1. 3R-molybdenum disulfide, Se-for-Mo substitution, 1 of 12 replaced: r2SCAN+D3(BJ) calculated largest spacing between adjacent energy levels near the Fermi level 0.419 eV, calculated gap between the highest occupied and lowest unoccupied levels 0.419 eV
2. AuIn4Sb (R-3m), (11-20) surface, 6.9 Å film: HSE12s (remark: doubtful: it includes the strain energy of another functional's geometry) surface energy 0.44 J/m^2
3. (110) tetragonal ordered YIn$_{0.2}$Al$_{0.8}$ surface (#123), t$_{film}$ = 5.1 Å: HSE06 calculated VBM–CBM gap 0.00 eV
4. (100) orthorhombic ordered Cd$_{0.8}$Zn$_{0.2}$S surface (#44), t$_{film}$ = 4.0 Å: r²SCAN electron affinity χ 3.64 eV